| compound | system | method | result |
|---|---|---|---|
| isolated neutral Mn–Kr atom pair | lowest electronic state found | scalar-relativistic r²SCAN | ΔE from the lowest to the next-lowest electronic configuration found at R = 0.3 Å 0.37 eV; ΔE from the lowest to the next-lowest electronic configuration found at R = 0.35 Å 0.18 eV; ΔE from the lowest to the next-lowest electronic configuration found at R = 0.4 Å 0.07 eV; ΔE from the lowest to the next-lowest electronic configuration found at R = 0.45 Å 0.37 eV; ΔE from the lowest to the next-lowest electronic configuration found at R = 0.5 Å 0.62 eV; ΔE from the lowest to the next-lowest electronic configuration found at R = 0.9 Å 0.48 eV |
| isolated neutral Cr–Tc atom pair | lowest electronic state found | scalar-relativistic r²SCAN | ΔE from the lowest to the next-lowest electronic configuration found at R = 1.8 Å 0.56 eV |
| an isolated pair of neutral Li and Fe atoms | lowest electronic state found | scalar-relativistic r²SCAN | ΔE from the lowest to the next-lowest electronic configuration found at R = 0.1 Å 0.46 eV; ΔE from the lowest to the next-lowest electronic configuration found at R = 0.125 Å 0.16 eV; ΔE from the lowest to the next-lowest electronic configuration found at R = 0.15 Å 0.61 eV; ΔE from the lowest to the next-lowest electronic configuration found at R = 0.9 Å 0.81 eV; ΔE from the lowest to the next-lowest electronic configuration found at R = 1 Å 0.22 eV; ΔE from the lowest to the next-lowest electronic configuration found at R = 1.1 Å 0.33 eV |
| isolated neutral Li–Al atom pair | lowest electronic state found | scalar-relativistic r²SCAN | ΔE from the lowest to the next-lowest electronic configuration found at R = 1.6 Å 0.82 eV; ΔE from the lowest to the next-lowest electronic configuration found at R = 1.8 Å 0.26 eV; ΔE from the lowest to the next-lowest electronic configuration found at R = 2 Å 0.15 eV; ΔE from the lowest to the next-lowest electronic configuration found at R = 2.2 Å 0.45 eV |
| isolated neutral Mn–Cs atom pair | lowest electronic state found | scalar-relativistic r²SCAN | ΔE from the lowest to the next-lowest electronic configuration found at R = 3.25 Å 0.11 eV |
| isolated neutral Rb–Cs atom pair | lowest electronic state found | scalar-relativistic r²SCAN | ΔE from the lowest to the next-lowest electronic configuration found at R = 2.6 Å 0.78 eV; ΔE from the lowest to the next-lowest electronic configuration found at R = 2.8 Å 0.67 eV; ΔE from the lowest to the next-lowest electronic configuration found at R = 3 Å 0.62 eV; ΔE from the lowest to the next-lowest electronic configuration found at R = 3.25 Å 0.59 eV; ΔE from the lowest to the next-lowest electronic configuration found at R = 3.5 Å 0.57 eV; ΔE from the lowest to the next-lowest electronic configuration found at R = 3.75 Å 0.54 eV |
| isolated neutral Be–Fe atom pair | lowest electronic state found | scalar-relativistic r²SCAN | ΔE from the lowest to the next-lowest electronic configuration found at R = 1.4 Å 0.46 eV; ΔE from the lowest to the next-lowest electronic configuration found at R = 1.5 Å 0.39 eV; ΔE from the lowest to the next-lowest electronic configuration found at R = 1.6 Å 0.06 eV; ΔE from the lowest to the next-lowest electronic configuration found at R = 1.8 Å 0.43 eV; ΔE from the lowest to the next-lowest electronic configuration found at R = 2 Å 0.27 eV |
| isolated neutral Ga–Ta atom pair | lowest electronic state found | scalar-relativistic r²SCAN | ΔE from the lowest to the next-lowest electronic configuration found at R = 1.1 Å 0.58 eV; ΔE from the lowest to the next-lowest electronic configuration found at R = 1.2 Å 0.22 eV; ΔE from the lowest to the next-lowest electronic configuration found at R = 1.3 Å 0.29 eV; ΔE from the lowest to the next-lowest electronic configuration found at R = 1.4 Å 0.74 eV; ΔE from the lowest to the next-lowest electronic configuration found at R = 1.5 Å 0.91 eV; ΔE from the lowest to the next-lowest electronic configuration found at R = 1.6 Å 0.72 eV |
| isolated neutral Hg–Bi atom pair | lowest electronic state found | scalar-relativistic r²SCAN | ΔE from the lowest to the next-lowest electronic configuration found at R = 2.4 Å 0.08 eV; ΔE from the lowest to the next-lowest electronic configuration found at R = 2.6 Å 0.42 eV; ΔE from the lowest to the next-lowest electronic configuration found at R = 2.8 Å 0.72 eV; ΔE from the lowest to the next-lowest electronic configuration found at R = 3 Å 0.95 eV |
| isolated neutral P–Tc atom pair | lowest electronic state found | scalar-relativistic r²SCAN | ΔE from the lowest to the next-lowest electronic configuration found at R = 0.3 Å 0.99 eV; ΔE from the lowest to the next-lowest electronic configuration found at R = 0.35 Å 0.19 eV; ΔE from the lowest to the next-lowest electronic configuration found at R = 0.4 Å 0.15 eV; ΔE from the lowest to the next-lowest electronic configuration found at R = 0.45 Å 0.28 eV; ΔE from the lowest to the next-lowest electronic configuration found at R = 0.5 Å 0.04 eV; ΔE from the lowest to the next-lowest electronic configuration found at R = 0.6 Å 0.08 eV |
| an isolated pair of neutral Te and Hg atoms | lowest electronic state found | scalar-relativistic r²SCAN | ΔE from the lowest to the next-lowest electronic configuration found at R = 0.45 Å 0.11 eV; ΔE from the lowest to the next-lowest electronic configuration found at R = 0.5 Å 0.03 eV; ΔE from the lowest to the next-lowest electronic configuration found at R = 0.6 Å 0.42 eV; ΔE from the lowest to the next-lowest electronic configuration found at R = 0.7 Å 0.26 eV; ΔE from the lowest to the next-lowest electronic configuration found at R = 0.8 Å 0.05 eV; ΔE from the lowest to the next-lowest electronic configuration found at R = 0.9 Å 0.78 eV |
| an isolated pair of neutral Rh and Sb atoms | lowest electronic state found | scalar-relativistic r²SCAN | ΔE from the lowest to the next-lowest electronic configuration found at R = 1.6 Å 0.38 eV; ΔE from the lowest to the next-lowest electronic configuration found at R = 1.8 Å 0.48 eV; ΔE from the lowest to the next-lowest electronic configuration found at R = 2 Å 0.30 eV; ΔE from the lowest to the next-lowest electronic configuration found at R = 2.2 Å 0.02 eV |
| an isolated pair of neutral Na and Fe atoms | lowest electronic state found | scalar-relativistic r²SCAN | ΔE from the lowest to the next-lowest electronic configuration found at R = 2.2 Å 0.07 eV; ΔE from the lowest to the next-lowest electronic configuration found at R = 2.4 Å 0.01 eV |
| isolated neutral Ga–As atom pair | lowest electronic state found | scalar-relativistic r²SCAN | ΔE from the lowest to the next-lowest electronic configuration found at R = 0.45 Å 0.38 eV; ΔE from the lowest to the next-lowest electronic configuration found at R = 0.5 Å 0.26 eV; ΔE from the lowest to the next-lowest electronic configuration found at R = 0.6 Å 0.80 eV; ΔE from the lowest to the next-lowest electronic configuration found at R = 1.8 Å 0.23 eV; ΔE from the lowest to the next-lowest electronic configuration found at R = 2 Å 0.44 eV; ΔE from the lowest to the next-lowest electronic configuration found at R = 2.2 Å 0.44 eV |
| isolated neutral K–Cd atom pair | lowest electronic state found | scalar-relativistic r²SCAN | ΔE from the lowest to the next-lowest electronic configuration found at R = 3 Å 0.51 eV; ΔE from the lowest to the next-lowest electronic configuration found at R = 3.25 Å 0.68 eV; ΔE from the lowest to the next-lowest electronic configuration found at R = 3.5 Å 0.82 eV |
| isolated neutral Fe–La atom pair | lowest electronic state found | scalar-relativistic r²SCAN | ΔE from the lowest to the next-lowest electronic configuration found at R = 0.3 Å 0.62 eV; ΔE from the lowest to the next-lowest electronic configuration found at R = 0.45 Å 0.55 eV; ΔE from the lowest to the next-lowest electronic configuration found at R = 0.5 Å 0.15 eV; ΔE from the lowest to the next-lowest electronic configuration found at R = 0.6 Å 0.18 eV; ΔE from the lowest to the next-lowest electronic configuration found at R = 0.7 Å 0.12 eV; ΔE from the lowest to the next-lowest electronic configuration found at R = 0.8 Å 0.71 eV |
| an isolated pair of neutral K and Y atoms | lowest electronic state found | scalar-relativistic r²SCAN | ΔE from the lowest to the next-lowest electronic configuration found at R = 0.6 Å 0.27 eV; ΔE from the lowest to the next-lowest electronic configuration found at R = 0.7 Å 0.57 eV; ΔE from the lowest to the next-lowest electronic configuration found at R = 0.8 Å 0.87 eV; ΔE from the lowest to the next-lowest electronic configuration found at R = 0.9 Å 0.15 eV; ΔE from the lowest to the next-lowest electronic configuration found at R = 1 Å 0.01 eV; ΔE from the lowest to the next-lowest electronic configuration found at R = 1.1 Å 0.18 eV |
| isolated neutral Zr–Mo atom pair | lowest electronic state found | scalar-relativistic r²SCAN | ΔE from the lowest to the next-lowest electronic configuration found at R = 2 Å 0.24 eV |
| an isolated pair of neutral C and Os atoms | lowest electronic state found | scalar-relativistic r²SCAN | ΔE from the lowest to the next-lowest electronic configuration found at R = 0.9 Å 0.63 eV; ΔE from the lowest to the next-lowest electronic configuration found at R = 1 Å 0.04 eV; ΔE from the lowest to the next-lowest electronic configuration found at R = 1.1 Å 0.44 eV; ΔE from the lowest to the next-lowest electronic configuration found at R = 1.2 Å 0.30 eV; ΔE from the lowest to the next-lowest electronic configuration found at R = 1.3 Å 0.35 eV; ΔE from the lowest to the next-lowest electronic configuration found at R = 1.4 Å 0.35 eV |
| an isolated pair of neutral Mo and Ag atoms | lowest electronic state found | scalar-relativistic r²SCAN | ΔE from the lowest to the next-lowest electronic configuration found at R = 0.3 Å 0.03 eV; ΔE from the lowest to the next-lowest electronic configuration found at R = 0.35 Å 0.62 eV; ΔE from the lowest to the next-lowest electronic configuration found at R = 0.4 Å 0.50 eV; ΔE from the lowest to the next-lowest electronic configuration found at R = 0.45 Å 0.02 eV; ΔE from the lowest to the next-lowest electronic configuration found at R = 0.6 Å 0.61 eV; ΔE from the lowest to the next-lowest electronic configuration found at R = 0.7 Å 0.24 eV |
| isolated neutral P–La atom pair | lowest electronic state found | scalar-relativistic r²SCAN | ΔE from the lowest to the next-lowest electronic configuration found at R = 1.3 Å 0.16 eV; ΔE from the lowest to the next-lowest electronic configuration found at R = 1.4 Å 0.07 eV; ΔE from the lowest to the next-lowest electronic configuration found at R = 1.5 Å 0.12 eV; ΔE from the lowest to the next-lowest electronic configuration found at R = 1.6 Å 0.18 eV; ΔE from the lowest to the next-lowest electronic configuration found at R = 1.8 Å 0.40 eV; ΔE from the lowest to the next-lowest electronic configuration found at R = 2 Å 0.68 eV |
| isolated neutral Ba–Hf atom pair | lowest electronic state found | scalar-relativistic r²SCAN | ΔE from the lowest to the next-lowest electronic configuration found at R = 1.2 Å 0.29 eV; ΔE from the lowest to the next-lowest electronic configuration found at R = 1.3 Å 0.35 eV; ΔE from the lowest to the next-lowest electronic configuration found at R = 1.4 Å 0.47 eV; ΔE from the lowest to the next-lowest electronic configuration found at R = 1.5 Å 0.80 eV; ΔE from the lowest to the next-lowest electronic configuration found at R = 1.6 Å 0.77 eV; ΔE from the lowest to the next-lowest electronic configuration found at R = 1.8 Å 0.37 eV |
| isolated neutral H–B atom pair | lowest electronic state found | scalar-relativistic r²SCAN | ΔE from the lowest to the next-lowest electronic configuration found at R = 0.7 Å 0.27 eV; ΔE from the lowest to the next-lowest electronic configuration found at R = 0.8 Å 0.30 eV; ΔE from the lowest to the next-lowest electronic configuration found at R = 0.9 Å 0.36 eV; ΔE from the lowest to the next-lowest electronic configuration found at R = 1 Å 0.43 eV |
| an isolated pair of neutral Ne and Y atoms | lowest electronic state found | scalar-relativistic r²SCAN | ΔE from the lowest to the next-lowest electronic configuration found at R = 1.8 Å 0.26 eV; ΔE from the lowest to the next-lowest electronic configuration found at R = 2 Å 0.06 eV; ΔE from the lowest to the next-lowest electronic configuration found at R = 2.2 Å 0.05 eV; ΔE from the lowest to the next-lowest electronic configuration found at R = 2.4 Å 0.10 eV; ΔE from the lowest to the next-lowest electronic configuration found at R = 2.6 Å 0.12 eV; ΔE from the lowest to the next-lowest electronic configuration found at R = 2.8 Å 0.11 eV |
| an isolated pair of neutral B and Bi atoms | lowest electronic state found | scalar-relativistic r²SCAN | ΔE from the lowest to the next-lowest electronic configuration found at R = 0.2 Å 0.52 eV; ΔE from the lowest to the next-lowest electronic configuration found at R = 0.25 Å 0.57 eV; ΔE from the lowest to the next-lowest electronic configuration found at R = 1.6 Å 0.79 eV; ΔE from the lowest to the next-lowest electronic configuration found at R = 1.8 Å 0.09 eV; ΔE from the lowest to the next-lowest electronic configuration found at R = 2 Å 0.69 eV |
| isolated neutral Sr–Y atom pair | lowest electronic state found | scalar-relativistic r²SCAN | ΔE from the lowest to the next-lowest electronic configuration found at R = 1.2 Å 0.25 eV; ΔE from the lowest to the next-lowest electronic configuration found at R = 1.3 Å 0.36 eV; ΔE from the lowest to the next-lowest electronic configuration found at R = 1.4 Å 0.09 eV; ΔE from the lowest to the next-lowest electronic configuration found at R = 1.5 Å 0.29 eV; ΔE from the lowest to the next-lowest electronic configuration found at R = 1.6 Å 0.40 eV; ΔE from the lowest to the next-lowest electronic configuration found at R = 1.8 Å 0.43 eV |
| isolated neutral Si–Bi atom pair | lowest electronic state found | scalar-relativistic r²SCAN | ΔE from the lowest to the next-lowest electronic configuration found at R = 0.6 Å 0.65 eV; ΔE from the lowest to the next-lowest electronic configuration found at R = 2 Å 0.91 eV; ΔE from the lowest to the next-lowest electronic configuration found at R = 2.2 Å 0.29 eV |
| isolated neutral Mg–Ir atom pair | lowest electronic state found | scalar-relativistic r²SCAN | ΔE from the lowest to the next-lowest electronic configuration found at R = 0.9 Å 0.46 eV; ΔE from the lowest to the next-lowest electronic configuration found at R = 1 Å 0.81 eV; ΔE from the lowest to the next-lowest electronic configuration found at R = 1.5 Å 0.34 eV; ΔE from the lowest to the next-lowest electronic configuration found at R = 1.8 Å 0.70 eV; ΔE from the lowest to the next-lowest electronic configuration found at R = 2 Å 0.34 eV |
| isolated neutral Li–Bi atom pair | lowest electronic state found | scalar-relativistic r²SCAN | ΔE from the lowest to the next-lowest electronic configuration found at R = 1.3 Å 0.92 eV; ΔE from the lowest to the next-lowest electronic configuration found at R = 1.4 Å 0.53 eV; ΔE from the lowest to the next-lowest electronic configuration found at R = 1.5 Å 0.10 eV; ΔE from the lowest to the next-lowest electronic configuration found at R = 1.6 Å 0.32 eV; ΔE from the lowest to the next-lowest electronic configuration found at R = 1.8 Å 0.39 eV; ΔE from the lowest to the next-lowest electronic configuration found at R = 2 Å 0.08 eV |
| isolated neutral Se–La atom pair | lowest electronic state found | scalar-relativistic r²SCAN | ΔE from the lowest to the next-lowest electronic configuration found at R = 1.5 Å 0.12 eV; ΔE from the lowest to the next-lowest electronic configuration found at R = 1.6 Å 0.07 eV; ΔE from the lowest to the next-lowest electronic configuration found at R = 1.8 Å 0.56 eV; ΔE from the lowest to the next-lowest electronic configuration found at R = 2 Å 0.67 eV; ΔE from the lowest to the next-lowest electronic configuration found at R = 2.2 Å 0.60 eV |
| isolated neutral Xe–La atom pair | lowest electronic state found | scalar-relativistic r²SCAN | ΔE from the lowest to the next-lowest electronic configuration found at R = 1.6 Å 0.50 eV; ΔE from the lowest to the next-lowest electronic configuration found at R = 1.8 Å 0.02 eV; ΔE from the lowest to the next-lowest electronic configuration found at R = 2 Å 0.20 eV; ΔE from the lowest to the next-lowest electronic configuration found at R = 2.2 Å 0.04 eV; ΔE from the lowest to the next-lowest electronic configuration found at R = 2.4 Å 0.09 eV; ΔE from the lowest to the next-lowest electronic configuration found at R = 2.6 Å 0.05 eV |
| isolated neutral Ne–Ga atom pair | lowest electronic state found | scalar-relativistic r²SCAN | ΔE from the lowest to the next-lowest electronic configuration found at R = 2.6 Å 0.41 eV; ΔE from the lowest to the next-lowest electronic configuration found at R = 2.8 Å 0.27 eV |